Computed values

the reaction Ir(C2H4)2(acac)* → Ir(C2H4)(acac)* + C2H4* on Ir(111) precovered with 7.4 Si per nm² (1.61 nm² cell, acac: acetylacetonate) was studied in rev-vdW-DF2 (remark: the surface itself rearranges), where its Ir-C distance in the transition state (breaking bond) equals 2.81 Å, its magnitude of the transition state's imaginary frequency (rigid slab) equals 92 cm-1, its net Bader charge on the adsorbate in the transition state equals -1.66 e and its zero-point correction to the forward barrier equals -0.02 eV.
the reaction Ir(C2H4)2(Cp)* → Ir(C2H4)(Cp)* + C2H4* on Si-terminated IrSi(011) (axes b < a < c) was studied in rev-vdW-DF2 (remark: the saddle has no imaginary mode on a rigid slab), where its Ir-C distance in the transition state (breaking bond) equals 3.20 Å, its net Bader charge on the adsorbate in the transition state equals -0.95 e and its zero-point correction to the forward barrier equals -0.11 eV.